Computed values

| Compound | Symmetry | System | Functional | Remark | Tensile stress (true) at 12.5% extension [GPa] | Tensile stress (true) at 15% extension [GPa] | Tensile stress (true) at 17.5% extension [GPa] | Tensile stress (true) at 20% extension [GPa] | Tensile stress (true) at 22.5% extension [GPa] |
|---|---|---|---|---|---|---|---|---|---|
| MgO (magnesium monoxide) | Fm-3m, cubic | [100] tensile deformation with full transverse and shear relaxation | r²SCAN | past the first instability in r2SCAN | 16.2 | 16.9 | 17.1 | 17.0 | 16.6 |